HSE06 predicts that rutile RuO2 ((001) in-plane biaxial strain of -1.5%) (remark: without LO-TO splitting) has a highest Γ-point phonon frequency of 760 1/cm. In experiments on unstrained RuO2 (rutile, P42/mnm), the highest zone-centre phonon is 716 cm⁻¹ (single crystal, B2g, highest of Raman-active modes only, Raman scattering).
HSE06 predicts that LuGaNb2O8 [Cm] has a computed energy gap of 4.86 eV.